{"compound": "NbS2", "system": "sheet, +3% biaxial strain in its plane", "method": "PBEsol", "average DOS within approximately ±0.2 eV of the Fermi level [states/eV per atom]": 0.924, "energy relative to the unstrained structure [meV per atom]": 24.83, "average in-plane stress σ2D (+ tensile, − compressive) [N/m]": 4.090}
{"compound": "trigonal barium zincate", "space_group": "P3_121", "system": "+1.5% biaxial strain in the (0001) plane, other dimensions held", "method": "PBE", "remark": "doubtful", "energy relative to the unstrained structure [meV per atom]": 4.224}
{"compound": "cubic cobalt ferrite", "space_group": "Fd-3m", "system": "-2% biaxial strain in the (001) plane", "method": "PBEsol", "average DOS within approximately ±0.4 eV of the Fermi level [states/eV per atom]": 0.803, "spin polarisation near the Fermi level [%]": -90.81, "maximum local spin moment [Bohr magnetons]": 2.136, "energy relative to the unstrained structure [meV per atom]": 5.537, "average in-plane stress (tensile positive) [GPa]": -4.636}
{"compound": "In2AsP", "space_group": "P-4m2", "method": "PET-OMAD-S (machine-learned potential)", "lowest zone-center optical phonon frequency (negative if imaginary) [cm-1]": 57.82}